DFT results

* CO⁺ + MnH(CO) + 2e⁻ fragmentation channel of gas-phase MnH(CO)₂ under electron impact: B2GP-PLYP-D3(BJ)//ωB97X-D3(BJ) (remark: not checked against measurements; a ground state's spin is unsure; spin-contaminated) thermodynamic energy threshold E_thr at 0 K 14.69 eV